Computed values

crystal	space group	case	theory	contact contribution to the magnetic hyperfine field at the Fe site [T]
Fe5Si2B	I4/mcm	element: Fe	r2SCAN, contact part	16.1